Computed values

optB88-vdW gives RuNiCu2Al4 [Amm2, no. 38] a DOS within ~0.4 eV of E_F of 0.314 states/eV per atom.
HSE06+D3(BJ) gives NbMoS3Se [P1, no. 1] a DOS within ~0.4 eV of E_F of 0.289 states/eV per atom.
DFT (PBEsol) gives neutral interstitial iridium in La2Ir4GeSi3 [P-4m2, no. 115] (30-atom cell) a DOS within ~0.4 eV of E_F of 0.438 states/eV per atom.
DFT (PBEsol) gives a substitutional carbon impurity at the nitrogen site (site 1 of 2) in Zr4AlN3 [P63/mmc, no. 194] (1 in 18) a DOS within ~0.4 eV of E_F of 0.243 states/eV per atom.
OFR2 predicts that Sn substituting for Sb (9-fold site) in BaPd6Sb4 [P-6m2] (1 in 12) has a DOS within ~0.4 eV of E_F of 0.500 states/eV per atom.
HSE03 predicts that a neutral yttrium vacancy defect (site 2 of 3) in SrY3Zn4 [P4/mmm, no. 123] (32-atom cell) has a DOS within ~0.4 eV of E_F of 0.654 states/eV per atom.
r2SCAN+SOC predicts that a substitutional copper impurity at the hafnium site in Hf2Si (dihafnium silicide) [I4/mcm, no. 140] (6.25% Cu) has a DOS within ~0.4 eV of E_F of 0.544 states/eV per atom.
BEEF-vdW gives GaSn2Sb [I-42d, no. 122] a DOS within ~0.4 eV of E_F of 0.098 states/eV per atom.